Simulation summary

| Crystal | Case | Method | Remark | Result |
|---|---|---|---|---|
| the second transition state in the aqueous cleavage of the Si-O bond of Si(OSiH3)(CH3)2-OSiH3 (a cluster model of a low-k organosilicate) by H3PO4 with H3O⁺ | 3 further explicit waters, etchant at 1 mol/L, its parts already together, associative path; at this point: Si-O breaks and H transfer | ωB97M-V/SMD//B3LYP-D4 | - | Wiberg bond index (WBI) for the Si-O bond to the departing group 0.21; charge of the central Si in Knizia's intrinsic atomic orbital scheme 1.66 e; IAO atomic charge on the departing O atom -0.86 e |
| third transition state in the aqueous cleavage of the Si-O bond of Si(NH2)3-OSiH3 (a cluster model of silicon oxynitride) by HO2⁻ (keeping its O-O bond) | 3 further explicit waters, etchant at 1 mol/L, associative path; at this point: Si-O forms | ωB97M-V/SMD//B3LYP-D4 | - | Wiberg bond index (WBI) for the Si-O bond to the departing group 0.60; charge of the central Si in Knizia's intrinsic atomic orbital scheme 1.74 e; IAO atomic charge on the departing O atom -1.02 e; Si-O WBO (bond being formed) 0.13 |
| TS2 (Si–O hydrolysis by H2O, SiO$_2$ model cluster Si(OSiH$_3$)F$_2$-OSiH$_3$, aqueous phase) | 2 further explicit waters, in pure water, associative path; at this point: H transfer | ωB97M-V/SMD//B3LYP-D4 | - | Wiberg bond index (WBI) for the Si-O bond to the departing group 0.62; charge of the central Si in Knizia's intrinsic atomic orbital scheme 1.98 e; IAO atomic charge on the departing O atom -1.03 e |
| fifth intermediate in the aqueous cleavage of the Si-O bond of SiF3-OAl(OH)3⁻ (a cluster model of a silicate of Al) by OH⁻ | 3 further explicit waters, etchant at 1 mol/L, associative path; at this point: adduct | ωB97M-V/SMD//B3LYP-D4 | continuum solvation is poor at so high a charge | Wiberg bond index (WBI) for the Si-O bond to the departing group 0.38; charge of the central Si in Knizia's intrinsic atomic orbital scheme 1.94 e; IAO atomic charge on the departing O atom -0.86 e |
| the second transition state in the aqueous cleavage of the Si-O bond of Si(CH3)(OH)2-OSiH3 (a cluster model of a low-k organosilicate) by HF | 4 further explicit waters, etchant at 1 mol/L, associative path; at this point: H transfer | ωB97M-V/SMD//B3LYP-D4 | - | Wiberg bond index (WBI) for the Si-O bond to the departing group 0.40; charge of the central Si in Knizia's intrinsic atomic orbital scheme 1.82 e; IAO atomic charge on the departing O atom -0.92 e |